Computed values

We ran r²SCAN on MgSi₈Ti₁₁ in P4/m, #83 (remark: doubtful: it includes the strain energy of another functional's geometry) and found that its formation energy from the elements is -0.74 eV/atom.